Simulation summary

* tetragonal dihafnium silicide (Hf2Si) (space group I4/mcm), Hf excess of 0.2 at.%: r2SCAN + dilute-defect thermodynamics (remark: this method missed its lab check on diffusion in compounds) Q_eff (Hf vacancy, ∥ c, 300 °C), formation plus migration 7.13 eV, Q_eff (Si vacancy, ∥ c, 300 °C), formation plus migration 2.08 eV, Arrhenius activation energy of Dc for the Hf antisite-vacancy pair at 300 °C, including defect formation and migration 2.57 eV, Arrhenius activation energy of Dc for the Si antisite-vacancy pair at 300 °C, including defect formation and migration 12.52 eV, Q2V,eff (∥ c, 300 °C), E_f,2V + Em,2V 5.98 eV, effective activation energy of Si interstitial diffusion along the c axis at 300 °C (formation + migration) 7.46 eV